Simulation summary

According to ωB97M-V//r2SCAN+rVV10, trimethyl(pyrrolidino)silane adsorbed on dried amorphous SiO2, with strained, exposed Si and 1.4 free OH per nm² (coverage 0.69 per nm², intact) (remark: the same calculation in r2SCAN+rVV10 missed its lab check; one small patch, and a learned potential made the glass; the surface is metastable, as it has a lower form) has an adsorption energy (negative if bound) of -2.00 eV.

At the rev-vdW-DF2//r2SCAN+rVV10 level, XeF2 over fluorinated m-HfO2(001) (7.6 F_br per nm²) (coverage 0.95 per nm², intact) (remark: not checked against measurements; one of several forms of this termination; the surface is metastable, as it has a lower form; at best metastable, as a reacted form is lower in r2SCAN+rVV10) shows an adsorption energy (negative if bound) of -0.87 eV.

According to rev-vdW-DF2//r2SCAN+rVV10, OH adsorbed on Si(100)-(2×1), with one OH and one H on each dimer, and every OH on the same side of the row (coverage 0.85 per nm², intact) (remark: not checked against measurements; at best metastable, as a reacted form is lower in r2SCAN+rVV10; a bond of the surface opens) has an adsorption energy (negative if bound) of -2.83 eV.

According to rev-vdW-DF2, NH3 on Cp-precovered Ru(0001) (1.3 Cp/nm²) (1.59 nm² cell) (remark: this method missed its lab check on clean surfaces) has an adsorption energy (negative if bound) of -1.02 eV.

At the HSE06-D3//r2SCAN+rVV10 level, HfCl4 on the fluorinated anatase TiO2(101) surface, terminal F 5.2 nm⁻², bridging F 5.2 nm⁻² (coverage 0.86 per nm², intact) (remark: not checked against measurements) shows an adsorption energy (negative if bound) of -0.68 eV.

At the r2SCAN+rVV10 level, octafluorocyclobutane adsorbed on hydroxylated monoclinic ZrO2(-111), with 4.5 bridging OH per nm² (coverage 0.75 per nm², intact) (remark: not checked against measurements) shows an adsorption energy (negative if bound) of -0.63 eV.

At the HSE06-D3//r2SCAN+rVV10 level, O2 adsorbed on a free monolayer of h-BN (coverage 0.74 per nm², intact) (remark: not checked against measurements) shows an adsorption energy (negative if bound) of -0.09 eV.

At the optB88-vdW//rev-vdW-DF2 level, MoO2F adsorbed on the Mo(110) surface precovered with 16.9 × 10^14 Si atoms/cm² (1.12 nm² cell) (remark: the same calculation in rev-vdW-DF2 missed its lab check on clean surfaces; the surface itself rearranges; the layer rearranges into a higher form than its reference, and a lower one may exist; an adsorbed state may be short-lived) shows an adsorption energy (negative if bound) of -3.31 eV and a change in adsorption energy from the clean surface (positive if weaker) of 1.97 eV.

At the vdW-DF2 level, HfCl4 on the TiN(111) surface with a full monolayer of F substituting for the next N layer (coverage 1.08 per nm², intact) (remark: not checked against measurements; an idealized termination; at best metastable, as a reacted form is lower in r2SCAN+rVV10) shows an adsorption energy (negative if bound) of -0.41 eV.

According to r2SCAN+rVV10//rev-vdW-DF2, RuCl2(CO)3 on Ru/Si-terminated RuSi(110) (CsCl prototype) (remark: the same calculation in rev-vdW-DF2 missed its lab check) has an adsorption energy (negative if bound) of -3.37 eV and a formation energy (against Ru(s), CH4(g), H2O(g), HCl(g) and H2(g)) of 3.41 eV.

At the rev-vdW-DF2 level, aniline adsorbed on bare CoSi2(111), ending in a Si-Co-Si trilayer (coverage 0.91 per nm², intact) (remark: not checked against measurements) shows an adsorption energy (negative if bound) of -1.09 eV.

According to RPBE, atomic F adsorbed on clean Co(0001) (coverage 1.19 per nm²) (remark: the same calculation in r2SCAN+rVV10 missed its lab check) has an adsorption energy (negative if bound) of -3.93 eV and an adsorption energy (against half a free F2 molecule) of -2.95 eV.

According to r2SCAN+rVV10, ZnMe2 adsorbed on amorphous Al2O3 with 7.2 OH per nm² (coverage 0.90 per nm², intact) (remark: not checked against measurements; one small patch, and a learned potential made the glass; the surface is metastable, as it has a lower form) has an adsorption energy (negative if bound) of -0.91 eV.

At the rev-vdW-DF2//r2SCAN+rVV10 level, SOCl2 on H-terminated Si0.5Ge0.5(100)-(2×1), with one H per dimer atom (coverage 0.82 per nm², intact) (remark: not checked against measurements; one random arrangement of the alloy; at best metastable, as a reacted form is lower in r2SCAN+rVV10) shows an adsorption energy (negative if bound) of -0.33 eV.